1. amorphous InGaZnO4 (cooled at 270 K/ps), In atom (bonded to 5 O; 3.91 Å from the defect) at an O vacancy holding one H (charge -1; as H on metal; the missing O was bonded to 1 In, 1 Ga and 1 Zn; nearest metals Zn at 1.5 Å, Ga at 2.0 Å, In at 2.8 Å, In at 3.2 Å and Ga at 3.3 Å): r2SCAN (remark: not checked against measurements; a learned potential made the glass; it may ionize in a larger cell; metals trap two of the electrons, and in HSE06 such forms are almost never as stable as charge +1; without the cell's charged background, about 0.2 eV higher per unit of positive charge; with the core hole its sign may differ) In 1s binding energy shift in the initial-state approximation, relative to the In mean in the pristine film -0.18 eV, initial-state In 1s core-level shift (CLS) from the same atom's binding energy in the pristine structure -0.11 eV
2. bond scission in a free SiH2(OH)2 molecule to form SiH2(OH) and OH: B2GP-PLYP-D3(BJ)//ωB97X-D3(BJ) (remark: not checked against measurements) 0 K bond dissociation energy 5.56 eV
3. aqueous-phase reaction in which peroxyacetic acid oxidizes the Si–H bond of the silicon model cluster Si(SiH3)2(OH)–H, 3 additional explicit water molecules, 1 M etchant, stepwise oxidation: ωB97M-V/SMD//B3LYP-D4 (remark: this method missed its lab check) in vacuo electronic energy contribution to the free energy of activation at 25 °C 56.9 kJ mol⁻¹, implicit solvation contribution to the free energy barrier at 25 °C -10.8 kJ mol⁻¹, ZPE contribution to ΔG‡ at 25 °C -0.9 kJ mol⁻¹, thermal contribution to the activation enthalpy (excluding zero-point energy) at 25 °C 0.7 kJ mol⁻¹, ΔG‡ − ΔH‡ at 25 °C (entropic term, −TΔS‡) 52.0 kJ mol⁻¹
4. an O vacancy near the interface of amorphous SiO2 on amorphous InGaZnO4 (model 2), 1.7 Å into the amorphous SiO2 from interface 1, at a site bonded to 2 Si: r2SCAN (remark: one site in one model; includes a wider rearrangement of the stack; not converged with the cell's size; the same calculation in HSE06 missed its lab check) thermodynamic transition level ε(+2/0) relative to the valence band maximum of amorphous InGaZnO4 1.39 eV